| formula | system | functional | result |
|---|---|---|---|
| product adduct in the gas-phase ligand-exchange reaction of Ta(CH3O)5 with Zn(C2H5)2 to give Ta(C2H5)(CH3O)4 and Zn(C2H5)(CH3O) | total electron spin 0 | ωB97X-D3(BJ) | Ta–O distance (bond broken in the reaction) 2.12 Å; Mayer bond order of the Ta–O bond broken in the reaction 0.61; Zn–C distance (bond broken in the reaction) 4.34 Å; Mayer bond order of the Zn–C bond broken in the reaction 0.00; Ta–C distance (bond formed in the reaction) 2.20 Å; Mayer bond order of the Ta–C bond formed in the reaction 1.01 |
| first TS in the Ta-O bond-breaking reaction of HF2⁻(aq) with the Ta2O5 model cluster TaO(OH)2-OTaO(OH)2 | 1 further explicit water, etchant at 1 mol/L, a path on which the metal first binds the new group; at this point: Ta-F forms | B3LYP-D4/C-PCM | length of the Ta–O bond to the leaving group 1.897 Å; imaginary frequency (absolute value) 72 1/cm; length of the forming Ta–F bond 3.283 Å; forming bond–leaving group bond angle 72 deg |